Calculated properties

When HfSi3C4 in R3m is calculated with GFN1-xTB (tight binding) (remark: doubtful), the hole effective mass (harmonic mean over directions) is 2.414 m₀.
We ran GGA-PBEsol on germanium carbide in P3m1 (-3% isotropic strain within the (0001) plane) and found that its hole effective mass (harmonic mean over directions) is 0.471 m₀, its total energy per atom referenced to zero strain is 35.16 meV/atom and its average of the two in-plane principal stresses (tension taken as positive) is -16.73 GPa.
When CsTlTiF6 in P3m1 is calculated with revTPSS (remark: doubtful), the hole effective mass (harmonic mean over directions) is 2.748 m₀.
We ran WC on CdPbCs2Cl6 in P4/mmm and found that its hole effective mass (harmonic mean over directions) is 0.239 m₀.
When MgCu2SiSe4 in Pmn21 (-3% uniaxial strain along [100]) is calculated with GGA-PBEsol, the hole effective mass (harmonic mean over directions) is 0.373 m₀, the total energy per atom referenced to zero strain is 4.168 meV/atom and the applied uniaxial stress (σ > 0 for tension) is -1.992 GPa.
We ran GFN1-xTB (tight binding) on Mo4S5Se3 in Pm and found that its hole effective mass (harmonic mean over directions) is 1.713 m₀.
We ran GGA-PBEsol on TaK2SbO6 in P4/mmm (remark: doubtful) and found that its hole effective mass (harmonic mean over directions) is 1.211 m₀.
When a sheet of SnGeBi4S8 is calculated with PW91, the hole effective mass (harmonic mean over directions) is 0.804 m₀.
When GaAlNd2O6 in R-3 (external pressure of 15 GPa) is calculated with GGA-PBE (remark: doubtful), the hole effective mass (harmonic mean over directions) is 6.748 m₀.
We ran GGA-PBEsol on baddeleyite-type NbNO (+1.5% isotropic strain within the (001) plane) (remark: doubtful) and found that its hole effective mass (harmonic mean over directions) is 1.155 m₀.
When SrBa3O4 in Pm-3m (uniaxially strained by +4.5% along [001]) is calculated with GLLB-SC (remark: doubtful), the hole effective mass (harmonic mean over directions) is 1.179 m₀.
When yttrium niobate in Cmmm (external pressure of 7.5 GPa) is calculated with DFT-LDA, the hole effective mass (harmonic mean over directions) is 2.167 m₀.
We ran TPSS on wurtzite magnesium oxide and found that its hole effective mass (harmonic mean over directions) is 1.030 m₀.
We ran r²SCAN on PbSnSr2O6 in I4/m (remark: doubtful) and found that its hole effective mass (harmonic mean over directions) is 2.453 m₀.
When Al2YBN4 in P3m1 is calculated with revTPSS, the hole effective mass (harmonic mean over directions) is 0.674 m₀.
When GeSi13 in R3m (-1% isotropic strain within the (0001) plane) is calculated with optB88-vdW, the hole effective mass (harmonic mean over directions) is 0.234 m₀.
We ran DFT-LDA on HfF2I2 in Cmmm (external pressure of 0.5 GPa) and found that its hole effective mass (harmonic mean over directions) is 0.680 m₀.
When tetragonal strontium magnesium tungstate (external pressure of 5 GPa) is calculated with GGA-PBE (remark: doubtful), the hole effective mass (harmonic mean over directions) is 1.908 m₀.
We ran r2SCAN+rVV10 on LaGaIn2O6 in R3 (remark: doubtful) and found that its hole effective mass (harmonic mean over directions) is 2.780 m₀.
When Ge5SiN8 in I-4 is calculated with DFT-LDA (remark: doubtful), the hole effective mass (harmonic mean over directions) is 1.416 m₀.
We ran mBJ on AlGaLi2Ge2 in R3m and found that its hole effective mass (harmonic mean over directions) is 0.101 m₀.
We ran RPBE on HgB2TiO6 in R-3 and found that its hole effective mass (harmonic mean over directions) is 0.981 m₀.
When ZnGeTi2O6 in R3 (-3% biaxial strain in the (0001) plane) is calculated with GGA-PBEsol, the hole effective mass (harmonic mean over directions) is 2.950 m₀.
When an atomically thin sheet of ZrHfSeS3O2 (biaxially strained in plane by +2%) is calculated with DFT-LDA, the hole effective mass (harmonic mean over directions) is 0.387 m₀, the total energy per atom referenced to zero strain is 6.671 meV/atom and the average in-plane stress σ2D (+ tensile, − compressive) is 2.570 N/m.